Calculated properties

[ωB97M-V//ωB97X-D3(BJ)] gas-phase dissociative ionization e⁻ + Rh(Me-amd)(CO) → Rh(CO)⁺ + Me-amd + 2 e⁻, Me-amd: N,N'-dimethylacetamidinato (remark: not checked against measurements): thermodynamic threshold energy at 0 K = 10.70 eV
[PBE0-D3(BJ)//ωB97X-D3(BJ)] gas-phase dissociative electron attachment e⁻ + RuCpEt → RuEt + Cp⁻ (remark: not checked against measurements; a species has a lower, rearranged form): thermodynamic threshold energy at 0 K = 2.34 eV
[r2SCAN-D4//ωB97X-D3(BJ)] the gas-phase dissociative electron attachment e⁻ + Si(iBu)F2 → SiF2⁻ + iBu (remark: not checked against measurements): thermodynamic threshold energy at 0 K = 1.28 eV
[PBE0-D3(BJ)//ωB97X-D3(BJ)] gas-phase DEA pathway of SnCl(OH)2 with SnCl(OH)⁻ as the ionic fragment and OH as the neutral fragment (remark: not checked against measurements): thermodynamic threshold energy at 0 K = 0.67 eV
[r2SCAN-D4//ωB97X-D3(BJ)] gas-phase dissociative ionization e⁻ + HfCp2(OMe) → HfCp(OMe)⁺ + Cp + 2 e⁻ (remark: not checked against measurements): thermodynamic threshold energy at 0 K = 10.14 eV
[ωB97M-V//ωB97X-D3(BJ)] the gas-phase dissociative electron attachment e⁻ + SnF2Cl → SnF2 + Cl⁻ (remark: not checked against measurements): thermodynamic threshold energy at 0 K = -2.03 eV
[CCSD(T)//ωB97X-D3(BJ)] gas-phase ion-pair formation e⁻ + MoO2Cl(OEt) → MoO2Cl⁻ + OEt⁺ (rearranged) + e⁻ (remark: not checked against measurements; some of this molecule's thresholds have a large triples correction; a ground state's spin is unsure): thermodynamic threshold energy at 0 K = 8.19 eV
[ωB97M-V//ωB97X-D3(BJ)] the gas-phase ion-pair formation e⁻ + Ga(SiH3)2 → Ga(SiH3)⁺ + SiH3⁻ + e⁻ (remark: not checked against measurements): thermodynamic threshold energy at 0 K = 7.38 eV